orthorhombic PdAuCu₂Sn₂ (space group Imma, no. 74)
functional: PET-OMat-S (machine-learned potential)
B0: 92 GPa

InSn2, (001) film, about 7 Å thick
functional: sX-LDA
calculated band-gap energy: 0.0 eV

tetragonal PdPtSn₄ (space group P4/mmm, no. 123)
functional: PET-MAD-S 1.6 (machine-learned potential)
elastic Debye temperature θD: 175.6 K

KSn2Se4 (space group Cm)
functional: HSE
calculated band-gap energy: 2.1 eV

(001)-oriented cubic BaAuGa surface (space group P2₁3, no. 198), film 13.8 angstroms in thickness
functional: HSE
calculated band-gap energy: 0.0 eV

(100)-oriented orthorhombic TiNi₂Cu surface (space group Pmmn, no. 59), film 8.3 angstroms in thickness
functional: AM05
remark: doubtful: it includes the strain energy of another functional's geometry
surface energy: 2.4 J/m²

hexagonal TaW₃N₄ (space group P-6m2, no. 187)
functional: GGA-PBEsol
mean density of states in a window of roughly ±0.4 eV centred on EF: 0.423 states/eV per atom

rhombohedral Mg₂TeCl₂ (space group R-3m, no. 166), substitutional antimony on the tellurium site, 1 in every 7 substituted
functional: r2SCAN+D3(BJ)
lattice parameter along the a axis: 3.881 Å
lattice constant c: 27.48 Å
average distance from the impurity site to the 6 nearest atoms: 2.850 Å
ΔV/V (per-atom volumes): -0.453 %

Mn4FeNi5 (space group C2/m), (110) surface, 7.7 Å film
functional: GGA-PBEsol
mean nearest-neighbour (NN) spacing: 2.381 Å
slab thickness between the outermost nuclei: 6.941 Å
min. internuclear distance: 2.277 Å

tetragonal ordered Sr₀.₅Ca₀.₅Bi₃ (space group P4/mmm, no. 123)
functional: HSE
remark: doubtful
mean density of states in a window of roughly ±0.4 eV centred on EF: 0.476 states/eV per atom

SrPtGa3 (space group Cmcm), (100) surface, 9.4 Å film
functional: rev-vdW-DF2
work function Φ: 4.0 eV

orthorhombic PbSbO₂I (space group Cmcm, no. 63)
functional: MACE-MPA-0 (machine-learned potential)
lowest q = 0 optical phonon frequency ν_opt (minus sign if imaginary): 37.38 1/cm

orthorhombic ordered In₀.₂₅Al₀.₇₅P₀.₂₅Sb₀.₇₅ (space group Pmm2, no. 25), neutral antimony vacancy (site 3 of 3), supercell size: 32 atoms, reference: pure elements
functional: HSE
remark: doubtful: it includes the strain energy of another functional's geometry
energy of formation: 3.9 eV

rhombohedral Au₃Al₂ (space group R-3m, no. 166)
functional: r²SCAN
mean density of states in a window of roughly ±0.2 eV centred on EF: 0.299 states/eV per atom

β-Nb₂C
functional: rev-vdW-DF2
mean density of states in a window of roughly ±0.4 eV centred on EF: 0.501 states/eV per atom

(110)-oriented monoclinic ordered Sn₀.₂Ge₀.₄Si₀.₄ surface (space group C2/m, no. 12), H-passivated thin film, t = 8.0 Å
functional: N12
E_vac − E_VBM: 4.6 eV